First-principles data

compound  system  functional  remark  result
gas-phase reaction Ir(EtCp)(cod) → IrH(cod) + cyclo[C(CHCH3)CHCHCHCH]  cod: 1,5-cyclooctadiene  r2SCAN+rVV10//PBE0-D3(BJ)  not checked against measurements  ΔH_r(T = 298 K) 334.0 kJ mol⁻¹
gas-phase reaction Al(CH2CHCH2)Cl2 → Al(CH2CHCH)Cl + HCl  -  optB88-vdW//PBE0-D3(BJ)  not checked against measurements  ΔH_r(T = 298 K) 236.1 kJ mol⁻¹
gas-phase silylation reaction PtCl2(CO)2 + SiH2Cl2 → Pt(SiHCl2)Cl(CO)2 + HCl  -  CCSD(T)//ωB97X-D3(BJ)  not checked against measurements  ΔH_r(T = 298 K) -34.5 kJ mol⁻¹
gas-phase reaction CH3CH2SH + cyclo[OSiH2OSiH2OSiH2OSiH2] → CH3CH2SSiH2OSiH2OSiH2OSiH2OH  second reactant: a molecular model of a siloxane ring of four Si; surface modeled: silica  r2SCAN-D4//ωB97X-D3(BJ)  not checked against measurements  ΔH_r(T = 298 K) 34.4 kJ mol⁻¹
gas-phase reaction Al(C2H5)2I → AlH(C2H5)I + C2H4  -  PBE0-D3(BJ)  the same calculation in ωB97M-V missed its lab check  ΔH_r(T = 298 K) 140.2 kJ mol⁻¹; reaction entropy change, ΔS_r, at 298 K and 1 bar 152 J/(mol K)
gas-phase reaction Al(CH3CH(CH2)CH3)3 → AlH(CH3CH(CH2)CH3)2 + CH3C(CH2)CH3  -  CCSD(T)//PBE0-D3(BJ)  the same calculation in ωB97M-V missed its lab check  ΔH_r(T = 298 K) 103.5 kJ mol⁻¹
gas-phase reaction SiH3(SH) → SiH2 + H2S  -  CCSD(T)//PBE0-D3(BJ)  not checked against measurements  298 K reaction enthalpy 272.1 kJ mol⁻¹
gas-phase reaction AlCp → Al + Cp  -  ωB97M(2)//PBE0-D3(BJ)  not checked against measurements  ΔH_r(T = 298 K) 405.2 kJ mol⁻¹
gas-phase reaction InCl2(NEt2) → InCl2(NHEt) + C2H4  -  ωB97M-V//PBE0-D3(BJ)  not checked against measurements  298 K reaction enthalpy 76.8 kJ mol⁻¹; reaction Gibbs free energy at 298 K and 1 bar 28 kJ mol⁻¹; reaction Gibbs free energy at 500 K and 1 bar -7 kJ mol⁻¹; reaction Gibbs free energy at 700 K and 1 bar -41 kJ mol⁻¹
gas-phase reaction Mo(CO)5 + Si(NH2)4 → MoH(NHSi(NH2)3)(CO)5  second reactant: a molecular model of an amino group; surface modeled: silicon nitride  PBE0-D3(BJ)//ωB97X-D3(BJ)  not checked against measurements; the pair has a much lower bound form, so the molecule may stay on the site instead; the product's new H bridges the metal and a ligand's carbon  ΔH_r(T = 298 K) 65.3 kJ mol⁻¹
gas-phase addition MoO2(acac)2 + H2O → MoO(acac)2(OH)2  acac: acetylacetonate  r2SCAN-D4//ωB97X-D3(BJ)  not checked against measurements  ΔH_r(T = 298 K) 46.4 kJ mol⁻¹
gas-phase silylation reaction ZrCl4 + SiHCl3 → Zr(SiCl3)Cl3 + HCl  -  PBE0-D3(BJ)//ωB97X-D3(BJ)  not checked against measurements  ΔH_r(T = 298 K) 179.5 kJ mol⁻¹
gas-phase abstraction Ir(EtCp)(cod) + OH → Ir(cyclo[CH2CH2CHCHCH2CHCHCH])(EtCp) + H2O  cod: 1,5-cyclooctadiene  r2SCAN-D4//ωB97X-D3(BJ)  the same calculation in ωB97M-V missed its lab check on transition metals' reaction enthalpies  ΔH_r(T = 298 K) -118.5 kJ mol⁻¹
gas-phase reaction MoHCl3(NCMe)2 → MoCl2(NCMe)2 + HCl  NCMe: acetonitrile  r2SCAN-D4//PBE0-D3(BJ)  not checked against measurements  298 K reaction enthalpy 105.6 kJ mol⁻¹
gas-phase reaction MoO2Br2 + Si(OH)3(Si(OH)3) → Mo(OSi(OH)3)2Br2  second reactant: a molecular model of an oxygen vacancy, which is an Si-Si bond; surface modeled: silica  r2SCAN-D4//ωB97X-D3(BJ)  not checked against measurements; the new group bends back onto the metal, which a surface may not allow  ΔH_r(T = 298 K) -263.0 kJ mol⁻¹
the gas-phase reaction TiH4 + H2O → TiH3(OH) + H2  -  CCSD(T)//PBE0-D3(BJ)  not checked against measurements  298 K reaction enthalpy -203.9 kJ mol⁻¹
gas-phase reaction GaI3 + H2O → GaI2(OH) + HI  -  PBE0-D3(BJ)  not checked against measurements  298 K reaction enthalpy 75.5 kJ mol⁻¹; ΔS(298 K, 1 bar) for the reaction 13 J/(mol K)
gas-phase reaction SiF3CH3 → CH3F + SiF2  -  r2SCAN-D4//PBE0-D3(BJ)  not checked against measurements  ΔH_r(T = 298 K) 421.8 kJ mol⁻¹
the gas-phase reaction CH3NC(CH3)NCO → CH3C(N)NCO + CH3  -  ωB97M-V//PBE0-D3(BJ) in PySCF  not checked against measurements  ΔH_r(T = 298 K) 334.3 kJ mol⁻¹
the gas-phase reaction Ti(NEt2)4 + H2S → Ti(NEt2)3(SH) + HNEt2  -  PBE0-D3(BJ)  not checked against measurements  298 K reaction enthalpy -52.9 kJ mol⁻¹; ΔS(298 K, 1 bar) for the reaction 39 J/(mol K)
the gas-phase oxidative addition RhCl(PF3)2 + Si2H6 → Rh(SiH3)2Cl(PF3)2  -  ωB97M-V//ωB97X-D3(BJ)  this method missed its lab check on transition metals' reaction enthalpies; the bond is only partly broken in the product  ΔH_r(T = 298 K) -134.8 kJ mol⁻¹; ΔG of reaction at 100 °C and 1 bar -68.1 kJ mol⁻¹; ΔG of reaction at 200 °C and 1 bar -49.7 kJ mol⁻¹; ΔG of reaction at 300 °C and 1 bar -31.5 kJ mol⁻¹; ΔG of reaction at 400 °C and 1 bar -13.3 kJ mol⁻¹
the gas-phase reaction Si(CH3)3(N(CH3)2) + cyclo[OSiH2OSiH2OSiH2OSiH2] → Si(CH3)3(OSiH2OSiH2OSiH2OSiH2N(CH3)2)  second reactant: a molecular model of a siloxane ring of four Si; surface modeled: silica  PW6B95-D3(BJ)//ωB97X-D3(BJ)  not checked against measurements  ΔH_r(T = 298 K) -43.1 kJ mol⁻¹
the gas-phase addition MoO2I2 + NH3 → MoO(NH2)(OH)I2  -  PBE0-D3(BJ)//ωB97X-D3(BJ)  not checked against measurements  ΔH_r(T = 298 K) 16.1 kJ mol⁻¹
ScBr3 + SiH2Cl2 → ScBr2Cl + SiH2BrCl (gas-phase ligand exchange)  -  r2SCAN-D4//ωB97X-D3(BJ)  not checked against measurements  ΔH_r(T = 298 K) 6.1 kJ mol⁻¹